Calculated properties

Crystal	Space group	Functional	Magnetic moment [μB/atom]
LaFeSi₂	Cmcm	DFT (r2SCAN)	0.0
type K europium pyrosilicate	-	DFT (r2SCAN)	1.1
CsCrH2F6	C2/c	r2SCAN+U+rVV10	0.3
CeNiIn₄	Cmcm	DFT (r2SCAN)	0.0
Cs₃Np₂OCl₁₀	I4/mmm	r2SCAN+rVV10	0.0
Li₄Pu₃ZrS₈	R-3m	DFT (r2SCAN)	1.0
Rb₄NpPu₃S₈	R-3m	r2SCAN+rVV10	1.2
TlAg₂TcCl₈	P-1	r2SCAN+rVV10	0.0